Simulation summary

With DFT-HSE06, we obtain for Cl on O's site in amorphous InGaZnO4 (cooled at 270 K/ps) (at an O site originally bonded to Zn at 1.89 Å, Zn at 1.95 Å, Zn at 2.10 Å, In at 2.17 Å) (remark: a learned potential made the glass; not checked against measurements; one site in one model; includes a lasting rearrangement of the glass) an energy change on filling the oxygen vacancy from ½Cl2 (charge 0 before and +1 after, Fermi level at the conduction band edge, negative if favourable) of -2.44 eV and an energy change on filling the oxygen vacancy from ½Cl2 (charge +2 before and +1 after, Fermi level at the conduction band edge, negative if favourable) of -3.05 eV.